Simulation summary

Compound & Space group & Theory & Remark & Formation energy from the elements [eV atom⁻¹] \\
\hline
Ti-Nb-Ir compound Ti$_4$Nb$_4$Ir & I4/mmm, #139 & vdW-DF2 & doubtful: it includes the strain energy of another functional's geometry & -0.2 \\
Sr-La-Cu-Ag compound SrLa$_2$Cu$_4$Ag$_2$ & Amm2, #38 & r2SCAN & - & -0.2 \\
Ti3NbS8 & P-3m1 & optPBE-vdW & - & -1.4 \\
KHg4Bi3 & P4/mmm & HSE06 & doubtful: it includes the strain energy of another functional's geometry & -0.1 \\
calcium gallium silicide (Ca$_3$Ga$_4$Si$_2$) & C2/m, #12 & LDA & doubtful: it includes the strain energy of another functional's geometry & -0.5 \\
indium copper oxide (InCu$_7$O$_4$) & C2/m, #12 & PBEsol & - & -0.4 \\
Zr$_4$NO & I4$_1$md, #109 & SevenNet-0 (machine-learned potential) & - & -1.5 \\
Pt-Pd compound Pt$_3$Pd & P6$_3$/mmc, #194 & LDA & doubtful: it includes the strain energy of another functional's geometry & 0.0 \\
Mn-Pt-Co compound MnPt$_4$Co$_5$ & P4/m, #83 & PET-OMat-S (machine-learned potential) & - & -0.1 \\
RaPo3 & P4/mbm & BEEF-vdW & doubtful: it includes the strain energy of another functional's geometry & -0.7 \\
CaIr2RhAl4 & R-3m & PET-OMat-S (machine-learned potential) & - & -0.8 \\
Mg-Ag-In-Hg compound Mg$_4$Ag$_6$InHg & P2/m, #10 & HSE06 & - & -0.2 \\
PbZn$_2$CdSSe$_3$ & Pmm2, #25 & r2SCAN & - & -0.7 \\
BaMgGe & Pnma & mBEEF & - & -0.5 \\
Ag2SiS3 & P21/c & SevenNet-l3i5 (machine-learned potential) & - & -0.4 \\
RbBr$_2$Cl & Cm, #8 & PBEsol & - & -1.1 \\
Ga$_4$Al$_2$N$_3$As$_3$ & R3, #146 & HSE06 & doubtful: it includes the strain energy of another functional's geometry & -0.3 \\
CaLa2Ag6 & P6/mmm & HSE06 & doubtful: it includes the strain energy of another functional's geometry & -0.3 \\
Sr4Ca2SSe3Te2 & C2/m & r2SCAN & - & -2.2 \\
Pd-Au-In compound PdAuIn$_2$ & P$\bar{3}$m1, #164 & r²SCAN+SOC & doubtful: it includes the strain energy of another functional's geometry & -0.4 \\
Ta-Rh compound TaRh$_3$ & P6$_3$/mmc, #194 & TM & doubtful: it includes the strain energy of another functional's geometry & -0.6 \\
Fe-Pt-Ni-Pd compound Fe$_8$Pt$_4$NiPd & Amm2, #38 & r2SCAN & doubtful: it includes the strain energy of another functional's geometry & -0.1 \\
BaCa3Pd & I4mm & rVV10 & doubtful: it includes the strain energy of another functional's geometry & -0.3 \\
chalcopyrite magnesium silicon arsenide & - & r2SCAN & - & -0.4 \\
YSnSbO6 & P-31m & WC & doubtful: it includes the strain energy of another functional's geometry & -2.1 \\
TaNb$_3$Se$_3$S$_3$ & Pm, #6 & LAK & doubtful: it includes the strain energy of another functional's geometry & -1.0 \\
Fr3Ag3Sb2 & R-3m & r2SCAN & - & -0.4 \\
PbSnPo$_2$ & R$\bar{3}$m, #166 & r2SCAN & - & -0.2 \\
Hf-Rh-Pd-Al compound Hf$_3$RhPd$_2$Al$_3$ & P$\bar{6}$2m, #189 & PET-OMAD-S (machine-learned potential) & - & -0.8 \\
Rb4KI5 & I4/mmm & r2SCAN & - & -1.8 \\
SrCa2Te3 & Immm & r2SCAN & - & -2.0 \\
barium manganese nitride (Ba$_3$MnN$_3$) & P6$_3$/m, #176 & r2SCAN & - & -0.8 \\